{"compound": "orthorhombic ordered Sn0.5Si0.25Ge0.25O2", "space_group": "Immm", "method": "GGA-PBEsol", "average high-frequency dielectric constant": 4.342}
{"compound": "orthorhombic HfTi2CN2", "space_group": "Imm2", "system": "neutral Ti(Hf), 30-atom cell, from the pure elements", "method": "GGA-PBEsol", "defect formation enthalpy ΔHf [eV]": 0.1}
{"compound": "monoclinic ordered HfS0.5Se1.5", "space_group": "Pm", "system": "two-dimensional crystal, 1 layer", "method": "r2SCAN+D3(BJ)", "formation energy from the elements [eV/atom]": -1.6}
{"compound": "RhSn", "space_group": "P213", "system": "(001) surface, 10.3 Å film", "method": "PET-OMat-S (machine-learned potential)", "specific surface energy [J m⁻²]": 0.9}
{"compound": "ordered ZrTe1.5Se0.5", "system": "two-dimensional crystal", "method": "GGA-PBEsol", "electronic density of states near the Fermi level (within about 0.4 eV) [states/eV per atom]": 0.275, "ΔE_mix vs. isostructural 2D ZrSe2 and 2D ZrTe2 [meV/atom]": 0.056}
{"compound": "PbAl2O4", "space_group": "Ama2", "method": "HSE06@PBE", "computed energy gap [eV]": 5.2}
{"compound": "orthorhombic VZrSi2", "space_group": "Pmn2_1", "system": "(100) slab, 3.7 Å film", "method": "DFT-LDA", "electronic density of states near the Fermi level (within about 0.2 eV) [states/eV per atom]": 0.876}
{"compound": "monoclinic ordered Na0.5Li0.5Ta0.5Nb0.5O3", "space_group": "C2", "method": "DFT-LDA", "remark": "doubtful: it includes the strain energy of another functional's geometry", "mixing energy relative to Li2TaNbO6 and Na2TaNbO6 in the C2 structure [meV/atom]": -2.194}
{"compound": "paraguanajuatite (Bi2Se3)", "system": "two-dimensional crystal, 2 layers", "method": "PBE+D3(BJ)", "CBM effective mass [m0]": 0.10}
{"compound": "3R graphite (C)", "system": "two-dimensional crystal, 4 layers", "method": "rVV10", "cleavage energy [J m⁻²]": 0.5}
{"compound": "monoclinic PtTiSTe3", "space_group": "Pm", "method": "PBE+D3(BJ)", "formation energy from the elements [eV/atom]": -0.6}
{"compound": "wurtzite BN", "system": "(11-20) slab, 5.1 Å film", "method": "GGA-PBEsol", "VBM depth below vacuum [eV]": 6.6}
{"compound": "orthorhombic CrOCl", "space_group": "Pmmn", "system": "neutral O(i), 24-atom cell", "method": "optB88-vdW", "total spin moment ms of the cell [μB]": 24, "maximum site-projected spin moment [μB]": 2.807}
{"compound": "orthorhombic Al6TaTi", "space_group": "Cmmm", "system": "Cd(Al) (site 3 of 3), under +1.5% of biaxial strain in the (001) plane ({110} on the underlying tetragonal axes), 1 in 24", "method": "DFT-LDA", "lattice parameter a [Å]": 5.435, "b lattice parameter [Å]": 8.615, "c-axis lattice parameter [Å]": 5.380, "mean distance between the dopant and its 12 nearest neighbours [Å]": 2.853, "lattice volume change on a per-atom basis [%]": 0.678}
{"compound": "Li4AlTaO6", "space_group": "Amm2", "method": "vdW-DF-C09", "directional harmonic mean hole mass ⟨1/mh*⟩⁻¹ [m0]": 2.012}
{"compound": "InGa3As4", "space_group": "Cm", "system": "(010) surface, 8.2 Å film", "method": "GGA-PBEsol", "VBM depth below vacuum [eV]": 5.2}
{"compound": "tetragonal WSi2", "space_group": "I4/mmm", "system": "under -0.5% of biaxial strain in the (001) plane", "method": "GGA-PBE", "electronic density of states near the Fermi level (within about 0.4 eV) [states/eV per atom]": 0.140}
{"compound": "monoclinic Al3Ag2NaO6", "space_group": "C2/m", "method": "GGA-PBEsol", "CBM effective mass [m0]": 0.33}
{"compound": "trigonal TiInAs2", "space_group": "P3m1", "system": "(11-20) slab, 4.2 Å film", "method": "GGA-PBEsol", "workfunction [eV]": 4.9}
{"compound": "cubic Si4Ge3C", "space_group": "P-43m", "method": "GGA-PBEsol", "electronic density of states near the Fermi level (within about 0.4 eV) [states/eV per atom]": 0.102}
{"compound": "zinc-blende Si0.5Ge0.5", "space_group": "F-43m", "system": "(110) slab, 7.9 Å film, hydrogen-capped", "method": "GGA-PBE", "VBM depth below vacuum [eV]": 4.6}
{"compound": "rhombohedral Ta3TiC3", "space_group": "R3m", "system": "(11-20) slab, 6.1 Å film", "method": "GGA-PBE", "computed energy gap [eV]": 0.0}
{"compound": "trigonal ordered Ga0.5Al0.5N", "space_group": "P3m1", "system": "(11-20) slab, 4.8 Å film", "method": "HSE06@PBE", "computed energy gap [eV]": 2.7}
{"compound": "monoclinic CoIrGeSi", "space_group": "P2_1", "system": "(001) slab, 14.1 Å film", "method": "PET-OMat-S (machine-learned potential)", "specific surface energy [J m⁻²]": 1.6}
{"compound": "rock-salt TiN", "space_group": "Fm-3m", "system": "Mo(Ti), 1 in 16", "method": "GGA-PBEsol", "electronic density of states near the Fermi level (within about 0.4 eV) [states/eV per atom]": 0.409}
{"compound": "GaAl2In3Se6", "system": "two-dimensional crystal", "method": "GGA-PBE", "formation energy from the elements [eV/atom]": -0.6}
{"compound": "monoclinic SnGeSi10", "space_group": "Pm", "method": "WC", "remark": "doubtful: the gap is so narrow that the bands may be inverted", "CBM effective mass [m0]": 0.26}
{"compound": "Pb4SSe2Te", "system": "sheet", "method": "SevenNet-l3i5 (machine-learned potential)", "formation energy from the elements [eV/atom]": -0.5}
{"compound": "Au2Pd", "system": "film, in (001) orientation,, about 12 Å thick, with Li for the outermost Au", "method": "r2SCAN+SOC", "computed energy gap [eV]": 0.0}
{"compound": "trigonal LiSbTe2", "space_group": "P-3m1", "system": "(11-20) slab, 4.3 Å film", "method": "GGA-PBEsol", "CBM depth below vacuum [eV]": 3.7}
{"compound": "tetragonal MoTiN", "space_group": "I4_1md", "system": "(110) slab, 4.4 Å film", "method": "GGA-PBEsol", "specific surface energy [J m⁻²]": 3.0}
{"compound": "cubic Sn2Ag", "space_group": "Fm-3m", "method": "optB86b-vdW", "remark": "doubtful", "electronic density of states near the Fermi level (within about 0.2 eV) [states/eV per atom]": 0.573, "Fermi-surface average of vF [10⁵ m/s]": 9.967}